First-principles data

Formula, Space group, System, Functional, Remark, Result
PbSi4C2Ge3, #160, -, vdW-DF, -, electronic DOS in a window of about ±0.2 eV centered on the Fermi energy 0.226 states/eV per atom
Cr3O, #163, -, PET-OMAD-S (machine-learned potential), -, lowest zone-centre optic mode frequency (negative when imaginary) -75.43 cm⁻¹
Hg2GaAlO4, #164, -, PBEsol, -, cell volume per atom 13 Å^3/atom
PbF4, I4/mmm, at 2 GPa, PBEsol+D3(BJ), -, computed band gap 2.1 eV
E-phase TiNiSi, -, "(001)-plane biaxial strain: +3%, cell clamped out of plane", WC, -, electronic DOS in a window of about ±0.4 eV centered on the Fermi energy 0.599 states/eV per atom
VAg3, #221, "uniaxial strain ∥ [111]: +1%, transverse dimensions constant", LDA, -, electronic DOS in a window of about ±0.2 eV centered on the Fermi energy 0.778 states/eV per atom; mean Fermi speed 3.231 10⁵ m/s; electron spin polarization in an energy window around EF 33.68 %; largest single-site spin moment (m_max) 2.631 μB
TaWSe4, -, "sheet, +1.5% biaxial strain in its plane", LDA, -, computed band gap 0.0 eV
La2YSc3O9, #156, -, r²SCAN, -, lattice parameter a 3.650 Å; length of lattice vector c 17.20 Å; density ρ 5.402 g/cc; average nearest-neighbor distance ⟨dNN⟩ 2.227 Å
ordered Sn0.25Ge0.75O2, #71, uniaxial [010] strain of -1.2%, rigid-ion Morse (force field), -, cell volume per atom 10 Å^3/atom
Mg3GaAlO6, #160, -, r²SCAN, -, cell volume per atom 11 Å^3/atom
Zn4SbB3O10, #8, -, PBE+D4, -, me* 0.94 m_0
ordered Si0.5Sn0.5, #38, -, GFN1-xTB (tight binding), doubtful: it relaxed to a cell whose proportions differ from the given one's by over 8%, cell volume per atom 19 Å^3/atom
HfWO5, #107, -, MACE-MPA-0 (machine-learned potential), -, cell volume per atom 20 Å^3/atom
InGaAlSb3, #156, -, PBEsol, -, cell volume per atom 31 Å^3/atom
ordered Sn0.1Ge0.9, #160, uniaxial [1-100] strain of -1.2%, PBEsol, -, cell volume per atom 24 Å^3/atom
NaAs, #19, -, PET-OMat-S (machine-learned potential), -, cell volume per atom 25 Å^3/atom